Simulation summary

With a mean-field microkinetic model on r2SCAN+rVV10//rev-vdW-DF2 (worse than guessing on published processes), we obtain for thermal ALD of molybdenum on Mo(110) with Mo(C6H6)2 as the precursor, followed by O2 and then H2 (doses: 10 Pa for 2 s then 100 Pa for 10 s then 100 Pa for 10 s, with 5 s purges) (remark: this model missed its lab check; the model has no sink for the precursor's carbon, so any that stays limits growth; saturation is unsure, as dense layers rebuild the surface; no growth of Mo, with solid MoO2 favoured; that may be false, as this functional puts deposition too far uphill; the lack of growth may be false, as a ligand can't leave in the model) a net areal density of Mo atoms added per cycle at 100 °C of 0.00 atoms/nm² and a net areal density of Mo atoms added per cycle at 200 °C of 0.00 atoms/nm². Calculations on the thermal ALD cycle MoF5 → purge → Si3H8 → purge for Mo3Si on the Si-terminated (110) surface of Mo3Si (doses: 10 Pa for 2 s then 100 Pa for 10 s, with 5 s purges) with a mean-field microkinetic model on RPBE//rev-vdW-DF2 (worse than guessing on published processes) (remark: this model missed its lab check; growth from the precursor alone may be false; some by-products' volatility is assumed; saturation is unsure, as dense layers rebuild the surface; no growth of Mo3Si; that may be false, as this functional puts deposition too far uphill) yield a net areal density of Mo atoms added per cycle at 100 °C of 0.14 atoms/nm² and a net areal density of Si atoms added per cycle at 100 °C of 0.28 atoms/nm². With a mean-field microkinetic model on optB88-vdW//rev-vdW-DF2 (worse than guessing on published processes), we obtain for the MoSi2 film grown by thermal ALD from sequential MoOCl4 and SiH3CH3 exposures, in that order, on Si-terminated tetragonal-phase MoSi2(112) (doses: 10 Pa for 2 s then 100 Pa for 10 s, with 5 s purges) (remark: this model missed its lab check; some by-products' volatility is assumed; saturation is unsure, as dense layers rebuild the surface; no growth of MoSi2, with solid C favoured; that may be false, as this functional puts deposition too far uphill) a net areal density of Mo atoms added per cycle at 300 °C of 0.00 atoms/nm² and a net areal density of Si atoms added per cycle at 300 °C of 0.00 atoms/nm².